Calculations on an O atom (bonded to 2 Ga and 1 Zn; 3.68 Å from the defect) at an O vacancy (charge 0; the missing O was bonded to 2 In, 1 Ga and 1 Zn; nearest metals In at 1.8 Å, Zn at 1.9 Å, Ga at 2.2 Å, In at 2.7 Å and Zn at 3.2 Å) in non-crystalline InGaZnO4 with r²SCAN (remark: such values missed their lab check; a learned potential made the glass) yield a quadrupole coupling C_Q of ¹⁷O of 5.41 MHz and a field-gradient asymmetry η of 0.15. Calculations on an O atom (bonded to 2 In and 2 Zn; 2.69 Å from the defect) at an O vacancy (charge +2; the missing O was bonded to 1 In and 3 Zn; nearest metals Zn at 2.2 Å, Zn at 2.6 Å, In at 2.7 Å, Zn at 2.7 Å and Zn at 3.3 Å) in amorphous multicomponent oxide with In, Ga and Zn cations in a mole ratio of 3:1:1 with HSE06 on r²SCAN geometries (remark: such values missed their lab check; a learned potential made the glass) yield a quadrupole coupling C_Q of ¹⁷O of 5.20 MHz.